DFT results

[r²SCAN+rVV10] LaBi2Cu2O4Te2 [I4/mmm, tetragonal]: width of the photon-energy range with hyperbolic dispersion = 0.43 eV, average interband ε₂ between 800 and 2500 nm = 3.8
[DFT-r2SCAN] Sr2In3 [Cmce, orthorhombic]: ⟨V_Bader⟩(Sr) = 23.1 Å3, ⟨V_Bader⟩(In) = 38.9 Å3